formula, case, theory, remark, result
α-GaN, "beryllium-phosphorus pair (Be_Ga–P_N), charge +1, atom: Be with 3 N at 1.68 to 1.73 Å and 1 P at 2.14 Å, part of the defect", HSE06 ΔSCF on r²SCAN geometries, "such values missed their lab check, which had only other elements", ΔEB(Be 1s) relative to Be_Ga (q = -1) 0.74 eV
beta-Ga2O3, "beryllium-vacancy pair (Be_Ga–V_O), charge +1, on the O site with 3 Ga at 1.84 to 1.94 Å and the Ga site with 4 O at 1.84 to 1.87 Å, atom: Be with 3 O at 1.56 to 1.58 Å, part of the defect", r²SCAN ΔSCF, "such values missed their lab check, which had only other elements", ΔEB(Be 1s) relative to Be_Ga (q = -1) 0.81 eV
c-BN, "beryllium-vacancy pair (Be_B–V_N), charge +2, atom: Be with 3 N at 1.57 to 1.58 Å, part of the defect", PBEsol ΔSCF on r²SCAN geometries, "such values missed their lab check, which had only other elements", ΔEB(Be 1s) relative to Be_B (q = -1) 2.95 eV